Computed values

At the LDA level, trigonal BaSrSeSO8 [P3m1, #156] (remark: doubtful: it includes the strain energy of another functional's geometry) shows a formation energy from the elements of -2.2 eV per atom.

According to vdW-DF3-opt2, Au2HgSnS3Te [Cm] (remark: doubtful: it includes the strain energy of another functional's geometry) has a formation energy from the elements of -0.1 eV per atom.

At the r²SCAN level, cubic Cs3TeH [Pm-3m, #221] shows a formation energy from the elements of -0.9 eV per atom.

According to PBEsol, tetragonal Sr2Au2GeSi [P4mm, #99] has a formation energy from the elements of -0.5 eV per atom.

At the SevenNet-l3i5 (machine-learned potential) level, orthorhombic Ba2SiO4 (dibarium silicate) [Fddd, #70] shows a formation energy from the elements of -2.9 eV per atom. In the lab, Ba2SiO4 (Pnma) shows a formation enthalpy of -549.03 kcal/mol (298 K).

According to TPSS, cubic MnPd7 intermetallic [Fm-3m, #225] (remark: not the ground state; doubtful: it includes the strain energy of another functional's geometry) has a formation energy from the elements of -0.1 eV per atom.

At the TPSS level, trigonal BaTa2O6 (barium metatantalate) [P-31m, #162] shows a formation energy from the elements of -3.0 eV per atom.

At the LDA level, tetragonal SrTaO3 (strontium tantalum oxide) [P4/mbm, #127] shows a formation energy from the elements of -3.3 eV per atom.